Calculated properties

## Fe₃Ni₂ (#123), nickel-site cobalt (site 2 of 2), Co doping level: 25%
optB88-vdW results
density of electronic states g(E) within roughly 0.4 eV on either side of the Fermi level: 0.941 states/eV per atom
electron spin polarization in an energy window around E_F: -38.18 %
net spin magnetic moment per cell: 18.83 Bohr magnetons
maximum site-projected spin moment: 2.664 Bohr magnetons

## NiCuZn₂ (#47), copper-site cobalt, -2.4% equibiaxial strain parallel to (010), a {001} plane of the underlying tetragonal lattice, Co doping level 12.5%
r2SCAN results
remark: doubtful: the average over energy may be far from the value at the Fermi level itself, and can even change the other way
density of electronic states g(E) within roughly 0.4 eV on either side of the Fermi level: 0.377 states/eV per atom

## NbC (#139), carbon-site nitrogen, doped at 1 in 16, biaxially strained by +1.6% in the (001) plane
LAK results
density of electronic states g(E) within roughly 0.4 eV on either side of the Fermi level: 0.341 states/eV per atom

## NiAs-type ScTe, scandium-site titanium, doped at 1 in 18, biaxially strained by +1% in the (0001) plane
PBEsol results
density of electronic states g(E) within roughly 0.4 eV on either side of the Fermi level: 0.761 states/eV per atom
electron spin polarization in an energy window around E_F: 2.96 %
net spin magnetic moment per cell: 1.351 Bohr magnetons
maximum site-projected spin moment: 1.040 Bohr magnetons

## CuAl2-type CrSb₂, neutral antimony-on-chromium antisite defect, supercell of 24 atoms
PBE results
density of electronic states g(E) within roughly 0.4 eV on either side of the Fermi level: 0.673 states/eV per atom
electron spin polarization in an energy window around E_F: 19.17 %
net spin magnetic moment per cell: 14.21 Bohr magnetons
maximum site-projected spin moment: 2.536 Bohr magnetons

## TiHf₂NbO₈ (#47), neutral titanium-on-hafnium antisite defect (site 1 of 2), supercell of 36 atoms
r2SCAN results
density of electronic states g(E) within roughly 0.4 eV on either side of the Fermi level: 0.210 states/eV per atom

## Nb₂WCN₂ (#156), neutral niobium-site vacancy (next to 3 C and 3 N), supercell of 24 atoms
PBEsol results
density of electronic states g(E) within roughly 0.4 eV on either side of the Fermi level: 0.223 states/eV per atom

## C11b WSi₂, (001) biaxial strain, ε_∥ = -2.4%
PBE results
density of electronic states g(E) within roughly 0.4 eV on either side of the Fermi level: 0.152 states/eV per atom

## LaRhGe₃ (#107), germanium-site antimony (5-fold site), Sb doping level: 16.7%
rev-vdW-DF2 results
density of electronic states g(E) within roughly 0.4 eV on either side of the Fermi level: 0.346 states/eV per atom

## RuO2 (P42/mnm), Cl substituting for O, 12.5% Cl
PBEsol results
remark: doubtful: the average over energy may be far from the value at the Fermi level itself, and can even change the other way
density of electronic states g(E) within roughly 0.4 eV on either side of the Fermi level: 0.616 states/eV per atom

## GeSc₂Se₂Te₂ (#160), neutral scandium-site vacancy (next to 3 Se and 3 Te), supercell of 28 atoms
rVV10 results
density of electronic states g(E) within roughly 0.4 eV on either side of the Fermi level: 0.277 states/eV per atom

## Nb3Sb (P42/mmc), Zr substituting for Nb (site 1 of 2), under -2.4% of biaxial strain in the (001) plane, 1 in 24
PBEsol results
density of electronic states g(E) within roughly 0.4 eV on either side of the Fermi level: 0.599 states/eV per atom